DFT (PBE) run on LiReSbBi [I4/mmm, tetragonal] (remark: doubtful) finished: highest spin moment of any atom = 0.215 μ_B
DFT (PBE) run on ScNi2Cu4 [Pnma, orthorhombic] finished: computed gap between occupied and unoccupied bands at the sampled k-points (may overestimate the band gap, reported as 0 below 0.1 eV) = 0.00 eV
PBE+D3(BJ) run on BiSbSeTe2 [Cm, monoclinic], +3% biaxial strain in the (001) plane finished: mean atomic volume = 31.6 A^3/atom
DFT (PBEsol) run on K2CuFeH6 [P4/mmm, tetragonal] finished: net spin moment = 0.17 μB/atom
DFT (PBE) run on ZrNbN2 [Pmm2, orthorhombic], on the lattice of TaNbN2 finished: density of states within about 0.2 eV of the Fermi energy = 0.472 states/eV per atom, Fermi-surface average of vF = 3.654 10⁵ m/s
DFT (PBEsol) run on ordered GaSb0.25As0.75 [P-43m, cubic], -3% uniaxial strain along [110] finished: ρ = 5.471 g/cm^3, mean NN distance = 2.467 Å, d_min(Ga–first shell) = 2.451 Å, maximum first-shell bond length around gallium = 2.584 Å, average transverse strain = 0.712 %
DFT (PBE) run on Zn3Ge2 [P4/mbm, tetragonal], at 12 GPa finished: mean atomic volume = 15.8 A^3/atom
PW91 run on HfTi2N3 [P-3m1] finished: density of states within about 0.2 eV of the Fermi energy = 0.350 states/eV per atom